Simulation summary

formula	symmetry	system	theory	remark	result
h-BN	P63/mmc	C on B's site next to C on N's site, at the measured lattice, charge -1, spin 1/2, about C2v symmetry	DD-PBE0 on HSE06 geometries	-	spin population summed over all B atoms 0.49 electrons; spin population summed over all C atoms 0.44 electrons; spin population summed over all N atoms 0.07 electrons
4H-SiC	P63mc, #186	B_{Si}-S_{C} complex, 4H polytype, charge 0, spin 1/2, on the hexagonal site of C and the hexagonal site of Si, about Cs symmetry	HSE06	the cell is far too small for this state; sensitive to the k-mesh	spin population summed over all B atoms 0.00 electrons; spin population summed over all C atoms 0.25 electrons; spin population summed over all S atoms 0.02 electrons; spin population summed over all Si atoms 0.73 electrons